DFT results

We ran DFT (PBEsol) on the band of the Si-O stretch of OH bonded to Hf and Si (one mode per cell) at the reacting site after the step O-HfCl3* + NH3 → O-HfCl2(NH2)* + HCl (earlier: HfCl4 binds at O-H and loses Cl as HCl) on hydroxylated α-cristobalite SiO2(101) (single silanols, 4.9 OH/nm²) (cell area 1.6 nm²) (remark: not checked against measurements; another conformer than in r2SCAN+rVV10; the product may have lower forms) and found that its integrated IR absorption intensity per cell, polarised along the surface normal is 49 km/mol.